compound	space group	case	method	remark	result
ZnPt4Ta2Mg	R-3m	cell parameters taken from MgHf2Pt4Zn	MS-PBEl	doubtful: a control may not isolate what it is meant to, or may not be quite as described	average DOS within approximately ±0.2 eV of the Fermi level 0.579 states/eV per atom
Co4RhRu	C2/m	-	LDA	-	average DOS within approximately ±0.2 eV of the Fermi level 1.679 states/eV per atom; spin polarization P close to the Fermi level -39.14 %; highest spin magnetic moment among all atomic sites 1.770 μ_B
AlAg7	Fmmm	-	AM05	-	average DOS within approximately ±0.2 eV of the Fermi level 0.286 states/eV per atom
ZnMnSc6N2	R32	-	MS-PBEl	-	average DOS within approximately ±0.2 eV of the Fermi level 0.732 states/eV per atom; spin polarization P close to the Fermi level -28.42 %; highest spin magnetic moment among all atomic sites 4.053 μ_B
Ga2Ir3Zr	P4/mmm	external pressure of 5 GPa	r2SCAN-L	-	average DOS within approximately ±0.2 eV of the Fermi level 0.345 states/eV per atom
Ni2PdMoGe2	P4mm	strained +3.6% in shear between [110] and [001]	BLYP	-	average DOS within approximately ±0.2 eV of the Fermi level 0.828 states/eV per atom
Pd3Cr	I4/mmm	external pressure of 10 GPa	r2SCAN+SOC	-	average DOS within approximately ±0.2 eV of the Fermi level 1.151 states/eV per atom; highest spin magnetic moment among all atomic sites 3.410 μ_B; maximum absolute local orbital moment 0.034 μ_B
ZnTiSc2N	P4/mmm	-1.5% [001] uniaxial strain	r2SCAN	-	average DOS within approximately ±0.2 eV of the Fermi level 0.460 states/eV per atom; energy difference ΔE with respect to the unstrained lattice 3.083 meV atom⁻¹; σ (uniaxial, tension positive) -4.156 GPa
AuLi3F6	R3	-	PBEsol	doubtful: a missing or small moment may come from starting with too little spin, or none	average DOS within approximately ±0.2 eV of the Fermi level 1.026 states/eV per atom
3R-TaS2	-	+1% [1-100] uniaxial strain	MN15-L	-	average DOS within approximately ±0.2 eV of the Fermi level 0.762 states/eV per atom; average Fermi velocity 2.628 10⁵ m/s
Co2RhTa	P4/mmm	(100) biaxial strain, ε = -1%	r2SCAN	-	average DOS within approximately ±0.2 eV of the Fermi level 0.668 states/eV per atom; average Fermi velocity 3.480 10⁵ m/s; energy difference ΔE with respect to the unstrained lattice 3.596 meV atom⁻¹; direction-averaged in-plane stress σip (positive for tension) -4.434 GPa
InAuO2	P6_3/mmc	cell parameters taken from AuBiO2	PBEsol	-	average DOS within approximately ±0.2 eV of the Fermi level 0.356 states/eV per atom